{"formula": "clean TiN(100) surface", "case": "reaction [C4H9S]* + NiCp2 → C5H5* + [C4H9S]Ni(C5H5) (NiCp2 = bis(cyclopentadienyl)nickel) at a full inhibitor layer of butanethiol (bound by BuSH → C4H9S* + ½ H2; 5.6 per nm²), A = 1.78 nm² per cell", "xc": "rev-vdW-DF2//r²SCAN+rVV10", "remark": "not checked against measurements; from a constrained structure, not a true saddle; the reference layer relaxed to a lower form", "transition-state level, with the zero of energy at the separated reactants [eV]": 5.16, "transition-state energy relative to the adsorbed state [eV]": 5.51}
{"formula": "bare W(110) surface", "case": "reaction [C4H9S]* + MoCl5 → Cl* + [C4H9S]MoCl4 at a full inhibitor layer of butanethiol (bound by BuSH → C4H9S* + ½ H2; 6.1 per nm²), cell footprint 1.48 nm², gas pressure set to 10 Pa", "xc": "transition-state theory on r²SCAN+rVV10", "remark": "not checked against measurements; each molecule is taken to wait as the bound ion; from a constrained structure, not a true saddle; other bonds change too; the top may be a constrained point on the way into the layer; with estimated vibrations", "log10 of the rate constant of the reverse reaction in s⁻¹ at 400 °C": 3.5}
{"formula": "amorphous MoO3 with 4.1 OH per nm² (a model of molybdenum's native oxide), carrying the product of O-H* + Ru(C6H6)(chd) → O-Ru(C6H6)(chd·H)*", "case": "reaction Ru(C6H6)(chd·H)* + H2 → Ru(chd·H)(H2)* + C6H6, A = 1.46 nm² per cell", "xc": "optB88-vdW//r²SCAN+rVV10", "remark": "not checked against measurements; a lower path may exist; from a constrained structure, not a true saddle; its electronic state is in doubt; one patch of a glass that a learned potential made; the precursor's own reaction is doubtful", "transition-state energy relative to the adsorbed state [eV]": 1.31, "transition-state level, with the zero of energy at the separated reactants [eV]": 1.16}
{"formula": "Si(100)-(2×1), with one Cl on each dimer atom", "case": "Si3H8 adsorbed, 1.18 nm² cell, gas at 10 Pa", "xc": "transition-state theory on rev-vdW-DF2//r²SCAN+rVV10", "remark": "not checked against measurements", "log10(equilibrium coverage) of the molecularly adsorbed species at 250 °C, as a fraction of sites and with reactions neglected": -9.7}
{"formula": "bare Mo(110) surface", "case": "reaction Ru(cymene)(chd) → C16H21Ru* + H* (by C-H scission; Ru(cymene)(chd) = (1,3-cyclohexadiene)(p-cymene)ruthenium), cell footprint 1.12 nm², gas pressure set to 10 Pa", "xc": "transition-state theory on rev-vdW-DF2//r²SCAN+rVV10", "remark": "this method missed its lab check on sticking probabilities; assumes that the H is carried off; crowded by its periodic images; the adsorbed molecule has a nearly broken bond", "common logarithm of the net per-site reaction rate in s⁻¹ at 150 °C, competition from other reactions ignored": -5.5, "common logarithm of the net per-site reaction rate in s⁻¹ at 250 °C, competition from other reactions ignored": -2.0, "common logarithm of the net per-site reaction rate in s⁻¹ at 350 °C, competition from other reactions ignored": 0.3, "common logarithm of the net per-site reaction rate in s⁻¹ at 450 °C, competition from other reactions ignored": 2.1}
{"formula": "hydroxylated α-cristobalite SiO2(101) (4.9 single silanols/nm²)", "case": "reaction Mo(CO)6 → Mo(CO)5* + CO, cell footprint 1.63 nm², gas pressure set to 10 Pa", "xc": "transition-state theory on r²SCAN+rVV10", "remark": "not checked against measurements", "−kB d ln k_des/d(1/T) of the gaseous product at 250 °C [eV]": 0.10, "log10(ν_des / s⁻¹) of the gaseous product at 250 °C": 13.8, "log10 of the desorption rate constant of the gaseous product in s⁻¹ at 250 °C": 12.8}
{"formula": "β-Si3N4(0001) with 6.0 OH and 6.0 NH per nm²", "case": "reaction N-H* + Mo(PhEt)2 → N-Mo(PhEt)(PhEt·H)* (Mo(PhEt)2 = bis(ethylbenzene)molybdenum), 1.50 nm² cell", "xc": "optB88-vdW//r²SCAN+rVV10", "remark": "not checked against measurements; a structure isn't fully relaxed; the path runs on past a lower product; the slab has a lower form", "E(adsorbed products) − E(separated reactants) [eV]": 3.38}
{"formula": "OH-terminated amorphous HfO2 (6.7 OH nm⁻²)", "case": "reaction [C7H17NO2Si]H* + Hf(NMe2)4 → [C7H17NO2Si]Hf(NMe2)3* + HNMe2 (Hf(NMe2)4 = tetrakis(dimethylamido)hafnium) at a full inhibitor layer of (3-aminopropyl)triethoxysilane (bound by APTES + H* → SiC7H18NO2* + C2H6O; 1.7 per nm²), less one molecule per cell,, cell footprint 1.19 nm², gas pressure set to 10 Pa", "xc": "transition-state theory on optB88-vdW//r²SCAN+rVV10", "remark": "not checked against measurements; one patch of a glass that a learned potential made; the reference layer relaxed to a lower form; with estimated vibrations", "common logarithm of the net per-site reaction rate in s⁻¹ at 150 °C, competition from other reactions ignored": -7.1, "common logarithm of the net per-site reaction rate in s⁻¹ at 250 °C, competition from other reactions ignored": -6.0, "common logarithm of the net per-site reaction rate in s⁻¹ at 350 °C, competition from other reactions ignored": -5.9}
{"formula": "OH-terminated amorphous Al2O3 (7.2 OH nm⁻²)", "case": "reaction MoCl5 → MoCl4* + Cl* at a full inhibitor layer of phenylphosphonic acid (bound by PhPO3H2 + OH* → PC6H6O3* + H2O; 3.6 per nm²), less one molecule per cell,, A = 1.11 nm² per cell", "xc": "optB88-vdW//r²SCAN+rVV10", "remark": "not checked against measurements; one patch of a glass that a learned potential made; the reference layer relaxed to a lower form; the slab has a lower form", "E(adsorbed products) − E(separated reactants) [eV]": 0.71}
{"formula": "hydroxylated wurtzite ZnO(0001), with 5.6 bridging OH per nm²", "case": "tetrakis(dimethylamido)hafnium adsorbed on a full inhibitor layer of aniline (bound by aniline + OH* → C6H6N* + H2O; 4.9 per nm²), 1.44 nm² cell, gas at 10 Pa", "xc": "transition-state theory on rev-vdW-DF2//r²SCAN+rVV10", "remark": "not checked against measurements; the polar slab has an unscreened field; with estimated vibrations", "log10(equilibrium coverage) of the molecularly adsorbed species at 250 °C, as a fraction of sites and with reactions neglected": -10.4}
{"formula": "clean c-TaN(100), distorted", "case": "reaction C2H3O2* → C2H3O* + O* at a full inhibitor layer of acetic acid (bound by AcOH → C2H3O2* + ½ H2; 5.2 per nm²), A = 1.54 nm² per cell", "xc": "RPBE//r²SCAN+rVV10", "remark": "r2SCAN+rVV10 missed its lab check on layers' densities and losses; a structure isn't fully relaxed; the ideal slab's distortion is peculiar to this cell", "energy barrier to reaction [eV]": 2.26}
{"formula": "bare Cu(111)", "case": "bis(cyclopentadienyl)dimethylhafnium adsorbed on a full inhibitor layer of acetic acid (bound by AcOH → C2H3O2* + ½ H2; 6.7 per nm²), less one molecule per cell,, 1.48 nm² cell", "xc": "transition-state theory on r²SCAN+rVV10", "remark": "not checked against measurements; with estimated vibrations", "150 °C rate constant for desorption as the intact molecule, as log10(k/s⁻¹)": 12.1}
{"formula": "Cu2O(100) with 5.6 bridging OH per nm² (a model of copper's native oxide), carrying the product of O-H* + Ru(EtCp)(NC4H4) → O-Ru(EtCp)* + pyrrole", "case": "reaction Ru(EtCp)* + H2 → RuH(EtCp)* + H* (with that H on an atom that held the fragment), A = 1.43 nm² per cell", "xc": "optB88-vdW//r²SCAN+rVV10", "remark": "not checked against measurements; a lower path may exist; the precursor's own reaction is doubtful", "transition-state energy relative to the adsorbed state [eV]": 1.10, "transition-state level, with the zero of energy at the separated reactants [eV]": 0.97}
{"formula": "bare Ru(0001)", "case": "reaction Ru(tmm)(CO)3 → C7H5O3Ru* + H* (by C-H scission; Ru(tmm)(CO)3 = tricarbonyl(trimethylenemethane)ruthenium) at a full inhibitor layer of butanoic acid (bound by nPrCOOH → C4H7O2* + ½ H2; 6.3 per nm²), less one molecule per cell,, 1.57 nm² cell, gas at 10 Pa", "xc": "transition-state theory on optB88-vdW//r²SCAN+rVV10", "remark": "not checked against measurements; from a constrained structure, not a true saddle; the inhibitors move aside, over an unknown barrier; the top may be a constrained point on the way into the layer; with estimated vibrations", "Arrhenius parameter Ea for the rate constant from the adsorbed state at 250 °C [eV]": 2.01, "log10 of the forward rate constant from the adsorbed state (s⁻¹) at 250 °C": -7.3, "log10 of the rate constant of the reverse reaction in s⁻¹ at 250 °C": 5.9, "log10 of the reaction probability per impingement at T = 250 °C": -21.4}
{"formula": "cobalt (0001) with 100% of its fcc hollows filled by adsorbed H", "case": "reaction MoO2Cl2 → MoO2Cl* + Cl*, cell footprint 0.84 nm², gas pressure set to 10 Pa", "xc": "transition-state theory on optB88-vdW//r²SCAN+rVV10", "remark": "r2SCAN+rVV10 missed its lab check on sticking probabilities; an unconfirmed saddle; another reaction may be faster; the product can fall back, so it assumes a further step that takes 1 s; with estimated vibrations", "common logarithm of the net per-site reaction rate in s⁻¹ at 150 °C, competition from other reactions ignored": -23.4, "common logarithm of the net per-site reaction rate in s⁻¹ at 250 °C, competition from other reactions ignored": -21.3, "common logarithm of the net per-site reaction rate in s⁻¹ at 350 °C, competition from other reactions ignored": -19.8, "common logarithm of the net per-site reaction rate in s⁻¹ at 450 °C, competition from other reactions ignored": -18.8}
{"formula": "native oxide of tungsten, modeled as amorphous WO3 with 4.1 OH per nm²", "case": "reaction O-[C5H13O2Si]* + MoO2Cl2 → O-MoO2Cl* + [C5H13O2Si]Cl at a full inhibitor layer of trimethoxy(propyl)silane (bound by Si(nPr)(OMe)3 + H* → SiC5H13O2* + CH4O; 2.0 per nm²), A = 1.46 nm² per cell", "xc": "r²SCAN+rVV10", "remark": "an unconfirmed saddle; one patch of a glass that a learned potential made", "Bader charge of the reacting O atom at the transition state [e]": -1.16, "Bader charge of the reacting Si atom at the transition state [e]": 3.19, "Bader charge of the reacting Mo atom at the transition state [e]": 2.60, "Bader charge of the reacting Cl atom at the transition state [e]": -0.58}
{"formula": "native-oxide model for ruthenium consisting of a disordered RuO2 layer on Ru(0001) with 3.8 OH per square nanometre", "case": "H2 adsorbed on a full inhibitor layer of acetylacetone (enol) (bound by Hacac + OH* → C5H7O2* + H2O; 2.5 per nm²), A = 1.57 nm² per cell", "xc": "optB88-vdW//r²SCAN+rVV10", "remark": "r2SCAN+rVV10 missed its lab check on layers' densities and losses; its electronic state is in doubt; one patch of a glass that a learned potential made", "molecular adsorption energy (negative if bound) [eV]": -0.14}
{"formula": "hydroxylated monoclinic ZrO2(-111), with 4.5 bridging OH per nm², carrying the product of Ru(dmbd)(CO)3 → Ru(dmbd)(CO)2* + CO", "case": "reaction Ru(dmbd)(CO)2* + H2 → RuH(CO)2(dmbd·H)*, 1.33 nm² cell, gas at 10 Pa", "xc": "transition-state theory on rev-vdW-DF2//r²SCAN+rVV10", "remark": "not checked against measurements; an unconfirmed saddle; with estimated vibrations", "log10 of the forward rate constant from the adsorbed state (s⁻¹) at 250 °C": 0.5}